First-principles data

1. Sr2NiRhO5 [Cc]: r2SCAN+U shifted to the HSE06 gap n(589 nm) at 14° from the a axis 1.39, n (E ∥ b, λ = 589 nm) 1.40, refractive index at 589 nm at 14° to the c axis 2.09
2. ordered Rb₀.₅Na₀.₅F [P4/nmm, tetragonal]: r2SCAN shifted to the HSE06 gap ordinary-ray index of refraction at a wavelength of 589 nm 1.39, refractive index for 589 nm light polarised parallel to the c-axis 1.40
3. NH₂TeF₅ [P2₁, monoclinic]: r2SCAN+rVV10 shifted to the HSE06 gap n(589 nm) at 23° from the a axis 1.52, refractive index at 589 nm at 45° to the c axis 1.53, n (E ∥ b, λ = 589 nm) 1.56
4. LiCaPaS₄ [Imma, orthorhombic]: r2SCAN+rVV10 shifted to the HSE06 gap index of refraction along a at a wavelength of 589 nm 2.23, n (E ∥ b, λ = 589 nm) 2.43, refractive index for 589 nm light polarised parallel to the c-axis 2.44
5. Li₃At₂Cl [Imm2, orthorhombic]: r2SCAN+rVV10 shifted to the HSE06 gap index of refraction along a at a wavelength of 589 nm 1.91, n (E ∥ b, λ = 589 nm) 1.92, refractive index for 589 nm light polarised parallel to the c-axis 1.92
6. AgGaI₃Br [P1, triclinic]: r2SCAN+rVV10 shifted to the HSE06 gap refractive index at 589 nm at 15° to the c axis 2.11, real part of the refractive index at 589 nm with the electric field 46° off the b axis 2.16, n(589 nm) at 53° from the a axis 2.17
7. NaEuAs₂O₇ [C2, monoclinic]: r2SCAN shifted to the HSE06 gap n(589 nm) at 21° from the a axis 1.65, refractive index at 589 nm at 34° to the c axis 1.68, n (E ∥ b, λ = 589 nm) 1.69
8. CaNiCoF₆ [P4₂nm, tetragonal]: r2SCAN+U shifted to the HSE06 gap ordinary-ray index of refraction at a wavelength of 589 nm 1.50, refractive index for 589 nm light polarised parallel to the c-axis 1.53
9. CaUSi₂O₇ [C2, monoclinic]: r2SCAN+U shifted to the HSE06 gap refractive index at 589 nm at 12° to the c axis 1.73, n(589 nm) at 24° from the a axis 1.77, n (E ∥ b, λ = 589 nm) 1.78
10. Sr₂NiBr₆ [P2₁/c, monoclinic]: r2SCAN+U+rVV10 shifted to the HSE06 gap n(589 nm) at 5° from the a axis 1.95, 589 nm index of refraction with vibration direction nearly normal to (001) 1.96, n (E ∥ b, λ = 589 nm) 1.96
11. Rb₄La₃USe₈ [R3̄m, rhombohedral]: r2SCAN+rVV10 shifted to the HSE06 gap ordinary-ray index of refraction at a wavelength of 589 nm 2.16, refractive index for 589 nm light polarised parallel to the c-axis 2.15
12. Ac₂NpN₂Te₂ [C2/m, monoclinic]: r2SCAN+rVV10 shifted to the HSE06 gap n (E ∥ b, λ = 589 nm) 1.82, n(589 nm) at 12° from the a axis 2.77, refractive index at 589 nm at 20° to the c axis 2.90